Calculated properties

amorphous In-Ga-Zn oxide (In:Ga:Zn = 5:1:3), O atom (neighbours Ga at 1.97 Å (which has 5 O), Zn at 2.04 Å (4 O), In at 2.09 Å (5 O), In at 2.33 Å (7 O)), defect-free, quenched sample 5, 1 eV broadening, energy scale calibrated to ZnO's measured peak
functional: r2SCAN with half a core hole
remark: not checked against measurements; a learned potential made the glass
absolute height of the 1st of 3 peaks in the oxygen K-edge absorption spectrum: 1.07 Mb
oxygen K-edge photoabsorption cross section at peak 2 of 3: 0.78 Mb
maximum cross-section of the 3rd of 3 peaks in the O K-edge absorption spectrum: 0.85 Mb

amorphous phase of In-Ga-Zn-O with 4:1:1 cation stoichiometry, O atom (neighbours Ga at 1.85 Å (which has 4 O), In at 2.10 Å (4 O), In at 2.49 Å (6 O)), no defects, quench #7, broadening = 1 eV, energy calibrated to expt. ZnO peak
functional: r2SCAN with half a core hole
remark: not checked against measurements; a learned potential made the glass
absolute height of the 1st of 2 peaks in the oxygen K-edge absorption spectrum: 1.17 Mb
oxygen K-edge photoabsorption cross section at peak 2 of 2: 0.62 Mb

amorphous ternary oxide containing indium and zinc in a mole ratio of 1 to 5, O atom (neighbours Zn at 2.02 Å (which has 4 O), Zn at 2.03 Å (4 O), Zn at 2.11 Å (4 O), In at 2.23 Å (5 O)), no defects, quench #3, broadening = 1 eV, energy calibrated to expt. ZnO peak
functional: r2SCAN with half a core hole
remark: not checked against measurements; a learned potential made the glass
absolute height of the 1st of 3 peaks in the oxygen K-edge absorption spectrum: 1.05 Mb
oxygen K-edge photoabsorption cross section at peak 2 of 3: 0.93 Mb
maximum cross-section of the 3rd of 3 peaks in the O K-edge absorption spectrum: 0.46 Mb

amorphous Ga-Zn oxide (Ga:Zn = 5:1), O atom (neighbours Ga at 1.81 Å (which has 4 O), Ga at 1.83 Å (4 O), Zn at 2.27 Å (5 O)), defect-free, quenched sample 7, 1 eV broadening, energy scale calibrated to ZnO's measured peak
functional: LAK with a full core hole on r2SCAN geometries
remark: not checked against measurements; a learned potential made the glass
absolute height of the 1st of 2 peaks in the oxygen K-edge absorption spectrum: 1.03 Mb
oxygen K-edge photoabsorption cross section at peak 2 of 2: 0.98 Mb

amorphous ternary oxide containing gallium and zinc in a mole ratio of 2 to 1, O atom (neighbours Ga at 1.81 Å (which has 4 O), Ga at 1.86 Å (4 O), Zn at 1.99 Å (4 O)), no defects, quench #6, broadening = 1 eV, energy calibrated to expt. ZnO peak
functional: LAK with a full core hole on r2SCAN geometries
remark: not checked against measurements; a learned potential made the glass
absolute height of the 1st of 2 peaks in the oxygen K-edge absorption spectrum: 1.34 Mb
oxygen K-edge photoabsorption cross section at peak 2 of 2: 0.38 Mb

amorphous ternary oxide containing indium and zinc in a mole ratio of 1 to 2, O atom (neighbours Zn at 2.03 Å (which has 5 O), In at 2.09 Å (3 O), In at 2.11 Å (5 O), Zn at 2.14 Å (4 O); 2.93 Å from the defect) at an O vacancy (charge 0; the missing O was bonded to 3 In and 1 Zn; nearest metals In at 1.2 Å, Zn at 2.1 Å, In at 2.3 Å, In at 3.1 Å and In at 3.2 Å), broadened by 1 eV, energy scale aligned to the experimental peak of ZnO
functional: LAK with a full core hole on r2SCAN geometries
remark: not checked against measurements; a learned potential made the glass; the structure isn't a minimum in HSE06
absolute height of the 1st of 2 peaks in the oxygen K-edge absorption spectrum: 1.06 Mb
oxygen K-edge photoabsorption cross section at peak 2 of 2: 0.43 Mb

amorphous ternary oxide containing indium and gallium in a mole ratio of 1 to 2, O atom (of a hydroxyl; neighbours Ga at 1.91 Å (which has 4 O), In at 2.29 Å (6 O), In at 2.33 Å (6 O); H at 0.991 Å; 0.99 Å from the defect) at interstitial H (charge +1; as a hydroxyl; nearest metals Ga at 2.4 Å, Ga at 2.5 Å, In at 2.5 Å, Ga at 2.6 Å and In at 2.8 Å), broadened by 1 eV, energy scale aligned to the experimental peak of ZnO
functional: LAK with a full core hole on r2SCAN geometries
remark: not checked against measurements; a learned potential made the glass
absolute height of the 1st of 3 peaks in the oxygen K-edge absorption spectrum: 1.02 Mb
oxygen K-edge photoabsorption cross section at peak 2 of 3: 1.13 Mb
maximum cross-section of the 3rd of 3 peaks in the O K-edge absorption spectrum: 1.07 Mb

amorphous phase of In-Ga-Zn-O with 2:1:3 cation stoichiometry, O atom (neighbours Ga at 1.91 Å (which has 4 O), Zn at 2.02 Å (4 O), Zn at 2.07 Å (4 O), In at 2.21 Å (6 O)), no defects, quench #3, broadening = 1 eV, energy calibrated to expt. ZnO peak
functional: r2SCAN with a full core hole
remark: not checked against measurements; a learned potential made the glass
absolute height of the 1st of 2 peaks in the oxygen K-edge absorption spectrum: 1.23 Mb
oxygen K-edge photoabsorption cross section at peak 2 of 2: 1.02 Mb